Calculated properties

1. methylated a-SiO2 (SiOCH model) with 2.8 Si-CH3 and 1.4 OH per nm², reaction O-[C4H12NSi]* + RuCp2 → O-Ru(C5H5)* + [C4H12NSi]C5H5 (RuCp2 = bis(cyclopentadienyl)ruthenium) at a full inhibitor layer of bis(dimethylamino)dimethylsilane (bound by SiMe2(NMe2)2 + H* → SiC4H12N* + C2H7N; 0.7 per nm²), 1.45 nm² supercell: ωB97M-V//r²SCAN+rVV10 (remark: not checked against measurements; a higher saddle may lie on the way; one patch of a glass that a learned potential made; the slab may have a lower form) apparent barrier (transition state vs. separated reactants) 3.12 eV, Ea from the adsorbed state 3.81 eV
2. c-In2O3, nitrogen interstitial, ground-state configuration in each charge state: HSE06 (remark: not checked against measurements) E(2+/+) - E_VBM 2.11 eV, shift per unit pressure of the (+2/+1) defect level measured from the valence band edge, ET − EV -12 meV/GPa, pressure dependence of the (+2/+1) level depth below EC, d(EC − ET)/dP 50 meV/GPa
3. amorphous Si4O5N2 network, one CH4 molecule, at one cell's bottleneck, in a ring of 9 Si, 2 N and 7 O atoms, centred 1.94 Å from the nearest atom of the undisturbed glass, closest contact H to N 2.05 Å, at the transition state: r²SCAN+rVV10 (remark: a learned potential made the glass) harmonic vibrational frequency of the guest's 13th highest mode with the glass atoms frozen 400 1/cm, harmonic vibrational frequency of the guest's 14th highest mode with the glass atoms frozen 330 1/cm
4. monoclinic HfO2 (space group P2_1/c, No. 14), oxygen vacancy next to lanthanum substituting for hafnium, charge +2, spin 1/2, on the O site with 3 Hf at a mean 2.08 Å, about C1 symmetry, nucleus: O with 3 Hf at 2.04 to 2.14 Å, 2.77 Å from the atom with the most spin: DD-PBE0 on HSE06 geometries isotropic ¹⁷O HFCC -6.12 MHz, anisotropic ¹⁷O hyperfine coupling constant b (A∥ = a + 2b) -6.93 MHz, ¹⁷O NQCC -0.89 MHz, ∫(ρ↑ − ρ↓) dV over the atom's Voronoi cell 0.039 electrons
5. aqueous conversion of [VO2(H3PO4)(H2O)3]⁺ (distorted octahedral, singlet, ligand bound by 1 phosphoryl O, protonated at phosphoryl O ×3) to [VO(H2PO4)(OH)(H2O)3]⁺ (octahedral, singlet, ligand bound by 1 phosphoryl O, protonated at phosphoryl O ×2), balanced by liquid water; ligand, in any protonation state: phosphate: PBE0-D3(BJ)/SMD//B3LYP-D4 with no outer waters (remark: not checked against measurements) standard Gibbs energy change at 25 °C 2.8 kJ/mol
6. Pd_Mo in free-standing monolayer 2H-MoS2: HSE06 (remark: such sites, shapes and spins missed their lab check) net atomic charge of Pd from Bader analysis, charge state -2 0.35 e
7. amorphous In-Ga oxide (In:Ga = 1:1), Ga atom (bonded to 4 O; 3.65 Å from the defect) at an O vacancy holding two H (charge 0; as two H on metals; the missing O was bonded to 2 In and 1 Ga; nearest metals Ga at 1.9 Å, In at 2.1 Å, In at 2.2 Å, Ga at 3.6 Å and In at 3.7 Å): HSE06 on r²SCAN geometries (remark: such values missed their lab check; a learned potential made the glass) C_Q(⁷¹Ga) -18.9 MHz
8. SiClF* → SiF* + Cl* on the Si-terminated tetragonal MoSi2(112) surface: r²SCAN+rVV10//rev-vdW-DF2 (remark: not checked against measurements; the surface itself rearranges) reaction energy relative to isolated adsorbed species, without coadsorbate interactions -0.21 eV
9. gas-phase dissociative electron attachment e⁻ + Zn(NMe2)2 → Zn(NMe2)⁻ + NMe2: ωB97M-V//ωB97X-D3(BJ) (remark: not checked against measurements) Eth (thermochemical, 0 K) 1.55 eV
10. fragmentation of gaseous RhH(PF3)4 into RhH(PF3)3 and PF3⁻ upon electron capture: PBE0-D3(BJ)//ωB97X-D3(BJ) (remark: not checked against measurements) Eth (thermochemical, 0 K) 1.62 eV
11. the reaction Mo(CH2CHCH2)4* + H* → Mo(CH2CHCH2)3* + CH3CHCH2* on Mo(110): harmonic transition-state theory on RPBE//rev-vdW-DF2 (remark: a lower path, on which other bonds change too, may exist; only an estimate, as no saddle converged; further bonds break past the saddle) log10(kf/s⁻¹) at 200 °C, per site at unit coverages -1.0, log10(kf/s⁻¹) at 300 °C, per site at unit coverages 1.7, log10(kf/s⁻¹) at 400 °C, per site at unit coverages 3.6, 300 °C reverse rate constant per site at unit coverages, log10(k/s⁻¹) -24.4
12. the aqueous equilibrium [Pb(H2O)6]²⁺ + C2H6O7P2²⁻ ⇌ [Pb(C2H6O7P2)(H2O)3] + 3 H2O, ligand, in any protonation state: 1-hydroxyethane-1,1-diphosphonate: ωB97M-V/C-PCM//B3LYP-D4 with no outer waters (remark: the same calculation in ωB97M-V/SMD missed its lab check) log₁₀ K_bind (25 °C) 23.2